Calculations on ordered PbZr0.5Ti0.5O3 (space group No. 160) with DFT (LDA) yield a calculated direct band gap of 2.679 eV.